Simulation summary

compound; space group; system; method; n(589 nm) with excitonic effects; lab value
Mg3MnO4; Cmmm; -; HSE06+BSE; 1.821; -
γ-Si3N4; Fd-3m; +1.6% uniaxial strain along [110]; HSE06+BSE; 2.272; unstrained Si3N4 (amorphous): refractive index 2.05 (infrared)
CaGa4O7; C2/c; [100] axis strained uniaxially by +2.4%; HSE06+BSE; 1.879; -
BaSe; P63/mmc; -; G0W0+BSE; 2.409; BaSe (B1, Fm-3m): refractive index 2.268 (at 589 nm)
Mg4SiGeO8; F-43m; ε_biax = +1.5% in the (001) plane; HSE06+BSE; 1.792; -
Ruddlesden-Popper Ba2ZrO4; I4/mmm; +3% shear strain between [001] and [100]; HSE06+BSE; 2.168; -
KAt; Fm-3m; -; HSE06+BSE; 2.102; -
Li2BeSnSe4; I-4; under an applied pressure of 1.5 GPa; HSE06+BSE; 2.744; -